First-principles data

r2SCAN meta-GGA run on rhombohedral Ca1 Mn4 Se8 in R-3m, no. 166 finished: distance between the nearest manganese and selenium atoms = 2.52 Å, distance between the nearest calcium and selenium atoms = 2.92 Å
r2SCAN meta-GGA run on tetragonal Au1 Ca1 Pd1 Si2 in I-4m2, no. 119 finished: unscreened free-carrier plasma energy ħω_p = 5.43 eV, lowest principal unscreened plasma frequency = 5.23 eV, ħω of the lowest plasmon = 14.17 eV, Q_LSP (−ε′/ε″) at 633 nm = 0.48, αs (opaque sample) = 40 %, T_vis of a 10 nm film = 43 %
r²SCAN+U run on tetragonal Fe1 Ge1 O4 Zn1 in P4122, no. 91 finished: ab-plane effective electron mass = 0.31 mₑ, electron mass parallel to the c-axis = 0.32 mₑ
r²SCAN+rVV10 run on monoclinic As1 Bi1 Sn1 Sr2 in P21/m, no. 11 finished: E_f = -0.9 eV per atom
r2SCAN meta-GGA run on tetragonal Ce4 Np1 S10 in I4/m, no. 87 finished: magnetic moment per atom = 0.0 μB/atom
r2SCAN meta-GGA run on Gd2Pd2In in P4/mbm finished: magnetic moment per atom = 0.0 μB/atom
r²SCAN+rVV10 run on hexagonal Cl4 Gd1 H2 La1 in P-6m2, no. 187 finished: magnetic moment per atom = 0.0 μB/atom
r2SCAN meta-GGA run on monoclinic ordered MgAuSb0.5As0.5 in Pm, no. 6 finished: density of states at the Fermi energy = 0.12 per eV per atom
r2SCAN meta-GGA run on tetragonal Au1 Pd4 Zn5 in P4/mmm, no. 123 finished: calculated Eg (with SOC) = 0.00 eV
r2SCAN meta-GGA run on orthorhombic F4 Rb1 Tl1 in Pbcm, no. 57 finished: electron mass parallel to the c-axis = 0.70 mₑ, me* along b = 0.72 mₑ, electron mass parallel to the a-axis = 0.87 mₑ
r²SCAN+rVV10 run on BaZr3Se6 in P21/m finished: cell volume per atom = 26 Å^3/atom
r2SCAN meta-GGA run on orthorhombic Au3 La1 Sn2 in Immm, no. 71 finished: volume-normalized absorption cross section of a small nanosphere in water (400–700 nm) = 19 μm²/μm³, volume-normalized absorption cross section of a small nanosphere in water (700–1350 nm) = 3.6 μm²/μm³
r²SCAN+rVV10 run on monoclinic C12H14CuN4O5 in C2, no. 5 finished: E_f = -0.4 eV per atom
r2SCAN meta-GGA run on tetragonal Pt4 Sc3 Zn1 in P4/mmm, no. 123 finished: Bader volume averaged over Sc sites = 9.8 Å^3, Bader volume averaged over Pt sites = 23.3 Å^3, Bader volume averaged over Zn sites = 11.7 Å^3
HSE06 hybrid DFT run on rhombohedral Ac2 H4 Se1 in R-3m, no. 166 finished: calculated band-gap energy = 3.5 eV
r2SCAN meta-GGA run on pyrochlore Sm2Zr2O7 finished: Sm 5d electron count per atom (filled states) = 1.1, VBM-referenced center of mass of the occupied Sm 5d partial DOS = -2.45 eV, Zr 4d electron count per atom (filled states) = 1.7, VBM-referenced center of mass of the occupied Zr 4d partial DOS = -2.93 eV, O 2p electron count per atom (filled states) = 4.9, VBM-referenced center of mass of the occupied O 2p partial DOS = -1.82 eV
r2SCAN meta-GGA run on orthorhombic Ge1 La2 Pt2 in Immm, no. 71 finished: volume-normalized absorption cross section of a small nanosphere in water (400–700 nm) = 15 μm²/μm³, volume-normalized absorption cross section of a small nanosphere in water (700–1350 nm) = 4.8 μm²/μm³
r²SCAN+rVV10 run on cubic Br6 Fr2 K1 Sb1 in Fm-3m, no. 225 finished: energy separation ΔE to the next valence band = 0.85 eV
r2SCAN meta-GGA run on Ti3Rh2Pt in Cmmm finished: elastic stiffness C44 = 71.2 GPa, elastic stiffness C55 = 74.7 GPa, elastic stiffness C66 = 109 GPa
r2SCAN meta-GGA run on tetragonal Ag2 Ba1 P2 in I4/mmm, no. 139 finished: unscreened free-carrier plasma energy ħω_p = 2.10 eV, lowest principal unscreened plasma frequency = 1.99 eV, ħω of the lowest plasmon = 12.53 eV, αs (opaque sample) = 62 %, T_vis of a 10 nm film = 38 %, energy width ΔE of the hyperbolic window = 0.00 eV
r2SCAN meta-GGA run on rhombohedral Ti2 V3 W2 in R-3m, no. 166 finished: E_f = 0.0 eV per atom
r2SCAN meta-GGA run on orthorhombic Mg8 Ni1 Sn2 in Immm, no. 71 finished: elastic stiffness C11 = 93.7 GPa, elastic stiffness C12 = 36.9 GPa, elastic stiffness C13 = 29.5 GPa, elastic stiffness C22 = 64.6 GPa, elastic stiffness C23 = 37.5 GPa, elastic stiffness C33 = 76.2 GPa
r2SCAN meta-GGA run on tetragonal Ga2 La1 Pt1 Ru1 in P4/nmm, no. 129 finished: real part of the dielectric constant at a wavelength of 633 nm = -3.2, imaginary permittivity ε″ at 633 nm = 20
r2SCAN meta-GGA run on Na2InCrS4 in P2/m finished: me* (DOS) = 2.0 mₑ, effective density of states for electrons at T = 300 K = 7e+19 cm⁻³, energy offset of the next same-spin conduction band = 0.31 eV, valence-band hole effective mass = 1.2 mₑ, density of states effective mass of holes = 3.0 mₑ, NV (300 K) = 1.3e+20 cm⁻³